Computed values

[DFT (r2SCAN)] tantalum(III) nitride [No. 189], migration of the Si interstitial (remark: not checked against measurements; may not be converged with the cell's size; a lower path may be missing): formation energy of the highest transition state for Si migration, referenced to bulk Si = 10.07 eV
[DFT (r2SCAN)] Nb [Im-3m], Rh migration by the interstitial mechanism (remark: not checked against measurements): formation energy of the highest transition state for Rh migration, referenced to bulk Rh = 1.95 eV